Within r²SCAN+rVV10, the reaction HCl(g) → HCl(surface, split or whole) on HCl-modified α-Al2O3(0001) (10.2 molecules/nm² adsorbed on the bare surface) (1.37 nm² supercell) (remark: not checked against measurements; a rebuilt layer, which a real surface needn't reach) is found to have a mean reaction energy (from zero up to this coverage) of -1.28 eV and a mean reaction energy (from 7.3 per nm² up to this coverage) of -0.54 eV.
An O atom (bonded to 2 In, 1 Ga and 1 Zn; 3.26 Å from the defect) at an O vacancy holding one H (charge -1; as H on metal; the missing O was bonded to 1 Ga and 2 Zn; nearest metals Ga at 1.8 Å, Zn at 2.0 Å, Zn at 2.7 Å, Ga at 3.0 Å and Ga at 3.3 Å) in InGaZnO4 (amorphous, quench rate = 3 K/ps) was studied in HSE06 on r²SCAN geometries (remark: such values missed their lab check; a learned potential made the glass; metals trap two of the electrons, and in HSE06 such forms are almost never as stable as charge +1; includes a lasting rearrangement of the glass), where its quadrupole coupling C_Q of ¹⁷O equals 2.47 MHz.
wurtzite-type AlN with magnesium substituted on 16.7% and silicon on 16.7% of the cation sites ((0001) thin film under +3% biaxial strain, one quasirandom Al32Mg8Si8N48 supercell, monodomain state) was studied in DFT-LDA (remark: the same calculation in r2SCAN+rVV10 missed its lab check), where its piezoelectric constant d33,f of a clamped film (along its normal) equals 9.21 pm/V.
Within RPBE//r²SCAN+rVV10, the reaction GeCl4(g) → GeCl3* + Cl* (dissociative adsorption; the two halves go to facing atoms of two dimer rows) at whichever two nearby dimer atoms give the lowest path (bare Ge and bare Ge) on clean germanium (001) surface with a 2×1 reconstruction (2.56 nm² supercell) (remark: not checked against measurements) is found to have an adsorption energy before reaction (negative if bound) of 0.29 eV, a reaction energy (from the separated reactants to the product) of -1.04 eV and a reaction energy (from the separated reactants to the product, at the best site found) of -1.39 eV.
the P21/c monoclinic phase of Hf0.5Zr0.5O2 with La dopants on 12.5% of cation sites and Nb co-dopants on 12.5% (fully relaxed, single Hf12Zr12La4Nb4O64 SQS) was studied in DFT-LDA (remark: not checked against measurements), where its theoretical band gap (counting any defect levels) equals 2.7 eV.
An ordered monolayer of the amine C18H39N (R-NH2 → RNH2*, R = octadecyl) on Mo(110) (clean surface) was studied in rev-vdW-DF2 (remark: not checked against measurements; a small difference, which magnifies errors), where its reaction energy per added molecule (on going from 3.58 to 4.09 per nm², negative if favourable) equals -1.8 eV and its reaction energy per added molecule (on going from 4.09 to 4.77 per nm², negative if favourable) equals -2.3 eV.
Within HSE06 hybrid DFT, oxygen vacancy (V_O) in the vicinity of the SiO2/Si(111) interface (a-SiO2 side, 5.6 Å from interface 2, site with 2 Si nearest neighbors) (remark: one site in one model; one charge is only metastable; this method missed its lab check) is found to have a transition level above valence band of amorphous SiO2 (+2/0) of 2.33 eV, a transition level below conduction band of amorphous SiO2 (+2/0) of 5.14 eV, a transition level above valence band of Si (+1/0) of -2.36 eV, a transition level below conduction band of Si (+1/0) of 3.49 eV, a transition level above valence band of amorphous SiO2 (+1/0) of 1.22 eV and a transition level below conduction band of amorphous SiO2 (+1/0) of 6.25 eV.
Within RPBE ΔSCF on r²SCAN+rVV10 geometries, a C atom (in C8H10O2Ru; bonded to 3 H and C; 3.3 Å above the adsorbate-free surface's top heavy atom) of the adsorbed product of the step Ru(dmbd)(CO)3 → Ru(dmbd)(CO)2* + CO* (dmbd = 2,3-dimethylbutadiene) on clean TiN(100) (surface concentration Γ = 0.86 nm⁻²) (remark: not checked against measurements; the product may have lower forms) is found to have a core-level C 1s binding-energy shift (relative to C bonded to 3 H and C in gaseous Ru(dmbd)(CO)3, after adding the adsorbate-free surface's work function) of -2.87 eV.
the gas-phase dissociation PH2(SiH3)⁺ → PH2 + SiH3⁺ was studied in ωB97M-V//ωB97X-D3(BJ) (remark: not checked against measurements), where its dissociation energy at 0 K equals 2.03 eV.
An F atom (bonded to C; one of 3 alike) of gaseous trifluoromethane (CHF3) (isolated, in vacuum) was studied in r²SCAN ΔSCF on r²SCAN+rVV10 geometries, where its core-level F 1s binding energy (from the vacuum level, calibrated to one measured line) equals 694.56 eV, its core-level F 1s binding-energy shift (relative to F bonded to H in gaseous HF) equals 0.25 eV, its initial-state part of the F 1s shift (relative to F bonded to H in gaseous HF) equals 1.29 eV and its final-state (screening) part of the F 1s shift (relative to F bonded to H in gaseous HF) equals -1.04 eV.
Within one-shot HSE06 on r²SCAN+rVV10 orbitals and geometries, a free-standing (011) slab of monoclinic (P21/c) Hf0.5Zr0.5O2 with 8 cation layers (ordering: alternating Hf/Zr planes, biaxial strain: +3%, adsorbates: none) (remark: not checked against measurements; the k-mesh can miss a band edge) is found to have an electron affinity (from the bulk band edge, face with the higher vacuum level) of 1.58 eV and an electron affinity (from the bulk band edge, face with the lower vacuum level) of 1.51 eV.
the Ba–La pair (neutral atoms, isolated) (lowest state found, head-on (180° c.m. scattering), c.m. energies) was studied in scalar-relativistic r²SCAN (remark: not checked against measurements; r2SCAN's free La atom has a configuration that isn't the lowest in CCSD(T)), where its distance of closest approach (at 1 eV) equals 2.359 Å, its distance of closest approach (at 3 eV) equals 2.209 Å, its distance of closest approach (at 10 eV) equals 1.966 Å, its distance of closest approach (at 30 eV) equals 1.690 Å and its distance of closest approach (at 100 eV) equals 1.352 Å.
Within rev-vdW-DF2//r²SCAN+rVV10, the reaction Ru(chd)(CO)3 → Ru(chd)(CO)2* + CO (Ru(chd)(CO)3 = tricarbonyl(1,3-cyclohexadiene)ruthenium) on methyl-terminated amorphous SiO2 with residual OH (2.8 Si-CH3 and 1.4 OH per nm²), a model of SiOCH (surface cell area 1.45 nm²) (remark: not checked against measurements; one patch of a glass that a learned potential made; the slab may have a lower form) is found to have a reaction energy (from the separated reactants to the adsorbed products) of 0.74 eV, a reaction energy (from the separated reactants to the separated products) of 1.07 eV and a desorption energy of the gaseous product of 0.33 eV.
N on As's site next to a vacancy of Ga in zinc-blende GaAs (F-43m) (charge -2, spin 1/2, about C1 symmetry, nucleus: Ga with 4 As at 2.46 to 2.50 Å, 2.47 Å from the atom with the most spin) was studied in PBEsol on HSE06 geometries (remark: the isotropic part lacks core polarization), where its isotropic ⁶⁹Ga hyperfine coupling a equals 37.1 MHz and its axial ⁶⁹Ga hyperfine coupling b (A∥ = a + 2b) equals 8.22 MHz.
Within DFT (PBEsol), intermetallic SrPt2Cd4 (#136) (relaxed using the r2SCAN functional) is found to have a mean Fermi velocity of 8.56 ×10⁵ m/s.
AlMe3 adsorbed on fluorinated wurtzite ZnO(10-10), with 11.9 F per nm² (coverage 0.75 × 10¹⁴ cm⁻², molecular state) was studied in RPBE-D3//r²SCAN+rVV10 (remark: not checked against measurements; counts from the monomer, though the vapour can be largely dimers; the surface is metastable, as it has a lower form; a bond of the surface opens), where its adsorption energy (negative if bound) equals -1.45 eV.
Within RPBE//rev-vdW-DF2, bond scission in SiBrCH3* yielding SiCH3* + Br* on hexagonal MoSi2(10-11) terminated by Si atoms (remark: the surface itself rearranges; no saddle, as the path falls straight to the products) is found to have an energy of the proposed path's top above the adsorbed reactant of 0.26 eV.
The reaction N-H* + BCl3 → N-BCl2* + HCl on amorphous Si2N2O (1.7 NH2/nm², 3.4 OH/nm², 3.4 NH/nm²) (surface cell area 1.18 nm²) was studied in ωB97M-V//r²SCAN+rVV10 (remark: r2SCAN+rVV10 missed its lab check on barriers; its edge-sharing tetrahedra may be unusually reactive; one patch of a glass that a learned potential made; the slab has a lower form), where its transition-state energy (relative to the separated reactants) equals -0.76 eV.
gaseous Mo(EtCp) (name: (ethylcyclopentadienyl)molybdenum) was studied in ωB97M-V without VV10//ωB97X-D3(BJ), where its dipole moment equals 1.14 D.
Within RPBE ΔSCF on r²SCAN+rVV10 geometries, a Si atom (in C2H6NSi; bonded to N, and to 3 Rh of the surface) of reacted SiH3(NMe2) (split into C2H6NSi (on Rh) and 3 × H (on Rh)) on bare Rh(111) (coverage 1.01 per nm²) (remark: its lab check passed, but had no case like this; other products may be lower) is found to have a core-level Si 2p3/2 binding energy (from the Fermi level, calibrated to one measured line) of 99.40 eV.
A surface W atom (bonded to 10 W, and to N of the adsorbate; 0.1 Å above the adsorbate-free surface's top heavy atom) beside reacted SiMe3(NHSiMe3) (split into C5H16NSi2 (on W) and CH3 (on W)) on adsorbate-free W (110) facet (surface concentration Γ = 0.88 nm⁻²) was studied in r²SCAN on r²SCAN+rVV10 geometries (remark: other products may be lower), where its Bader charge of W (ground state) equals 0.26 e and its Bader charge of W (with the core hole, counting its charge) equals -0.34 e.
Within ωB97M-V with measured sublimation enthalpies and rev-vdW-DF2's formation energy of the solid, the reaction Co(EtCp)2(g) + AlI3(g) + 5 H2(g) → CoAl(s) + 7 C2H4(g) + 3/2 I2(g) (remark: this method missed its lab check) is found to have a reaction enthalpy at 298 K of 3.33 eV.
Within scalar-relativistic r²SCAN, the As–Os pair (neutral atoms, isolated) (lowest unrestricted SCF solution located) is found to have a net number of unpaired spins (1.4 Å apart) of 1, a net number of unpaired spins (1.5 Å apart) of 1, a net number of unpaired spins (1.6 Å apart) of 1, a net number of unpaired spins (1.8 Å apart) of 1 and a net number of unpaired spins (2 Å apart) of 1.
Within PBE0-D3(BJ)//ωB97X-D3(BJ), the gas-phase dissociative electron attachment e⁻ + SnH3(NMe2) → SnH3⁻ + NMe2 (remark: not checked against measurements) is found to have a thermochemical threshold energy at 0 K of 0.57 eV.